DFT results

At the SevenNet-0 (machine-learned potential) level, LaMg2Si2 (#164) shows a C44 of 32.00 GPa, a Poisson's ratio νH in the Hill approximation of 0.301, a longitudinal sound velocity vl (polycrystalline) of 5.035 km s⁻¹, an isotropic aggregate VS of 2.684 km s⁻¹ and a Debye temperature (elastic) of 306.3 K.